Calculated properties

crystal  system  functional  remark  result
InGaZnO4 in a low-density amorphous state at 5.53 g/cm³  In atom (bonded to 5 O; 2.62 Å from the defect) at interstitial H (charge +1; as a hydroxyl; nearest metals In at 2.6 Å, In at 2.6 Å, Ga at 2.8 Å, Zn at 3.1 Å and In at 3.1 Å)  r²SCAN  such values missed their lab check, which had only other elements; a learned potential made the glass; includes a lasting rearrangement of the glass  C_Q(¹¹⁵In) 286 MHz; electric-field-gradient (EFG) asymmetry η 0.43
methylated a-SiO2 slab modeling SiOCH, bearing 2.8 Si-CH3 groups and 1.4 OH groups per nm²  reaction O-H* + AlHMe2 → O-AlHMe* + CH4 (AlHMe2 = hydridodimethylaluminium), A = 1.45 nm², P = 10 Pa  transition-state theory on r²SCAN+rVV10  this method missed its lab check on sticking probabilities; one patch of a glass that a learned potential made; the slab may have a lower form; with estimated vibrations  log10 of the forward prefactor in s⁻¹ at 250 °C, with the adsorbed state as the initial state 12.6; log10 of the first-order rate constant for reaction of the adsorbed species, in s⁻¹, at 250 °C 8.4